DFT results

compound, space group, theory, result
Hf3TiC4, "Cmce, #64", PET-OMat-S (machine-learned potential), polycrystalline shear modulus in the Voigt-Reuss-Hill approximation 138.9 GPa; aggregate Young's modulus Y (VRH) 342.5 GPa; maximum zone-centre phonon frequency ω_max of the modelled cell 679.4 cm-1; energy relative to the composition-weighted average of TiC and HfC in their P63/mmc forms 29.34 meV atom⁻¹; Voigt-Reuss-Hill Poisson ratio ν_VRH 0.233; aggregate compressional wave velocity V_P 6.208 km/s
NaSe, P63/mmc, SevenNet-0 (machine-learned potential), polycrystalline shear modulus in the Voigt-Reuss-Hill approximation 7.72 GPa; aggregate Young's modulus Y (VRH) 20.55 GPa; elastic constant C11 36.36 GPa; elastic constant C12 20.89 GPa; elastic constant C13 13.26 GPa; elastic constant C33 23.27 GPa
HgZn4Te5, "R3m, #160", Stillinger-Weber (force field), polycrystalline shear modulus in the Voigt-Reuss-Hill approximation 18.72 GPa; aggregate Young's modulus Y (VRH) 49.88 GPa; elastic constant C11 78.79 GPa; elastic constant C12 37.88 GPa; elastic constant C13 34.42 GPa; elastic constant C33 76.10 GPa
Ta2Mo9, "P-1, #2", EAM (force field), polycrystalline shear modulus in the Voigt-Reuss-Hill approximation 111.3 GPa; aggregate Young's modulus Y (VRH) 290.6 GPa; Voigt-Reuss-Hill Poisson ratio ν_VRH 0.306; aggregate compressional wave velocity V_P 5.861 km/s; transverse elastic wave velocity in the polycrystal 3.100 km/s; θ_D from elastic constants 409.6 K
RhCuNi2Pd2, "I4mm, #107", PET-OMat-S (machine-learned potential), polycrystalline shear modulus in the Voigt-Reuss-Hill approximation 67.61 GPa; aggregate Young's modulus Y (VRH) 179.4 GPa; maximum zone-centre phonon frequency ω_max of the modelled cell 244.1 cm-1; energy relative to the composition-weighted average of RhNi3Pd2 and RhCu3Pd2 in their P4/mmm forms -3.628 meV atom⁻¹; Voigt-Reuss-Hill Poisson ratio ν_VRH 0.327; aggregate compressional wave velocity V_P 5.008 km/s
W2MoS4Te2, "Cm, #8", PET-OMat-S+D3(BJ) (machine-learned potential), polycrystalline shear modulus in the Voigt-Reuss-Hill approximation 34.60 GPa; aggregate Young's modulus Y (VRH) 85.64 GPa; Voigt-Reuss-Hill Poisson ratio ν_VRH 0.238
BPSe4, "I-4, #82", PET-OMat-S (machine-learned potential), polycrystalline shear modulus in the Voigt-Reuss-Hill approximation 23.93 GPa; aggregate Young's modulus Y (VRH) 54.79 GPa; elastic constant C11 53.49 GPa; elastic constant C12 1.92 GPa; elastic constant C13 16.38 GPa; elastic constant C33 58.69 GPa
MgSc2Pd4Sn, "R-3m, #166", PET-MAD-S 1.6 (machine-learned potential), polycrystalline shear modulus in the Voigt-Reuss-Hill approximation 31.82 GPa; aggregate Young's modulus Y (VRH) 86.92 GPa; elastic constant C11 171.5 GPa; elastic constant C12 84.80 GPa; elastic constant C13 68.87 GPa; elastic constant C33 182.8 GPa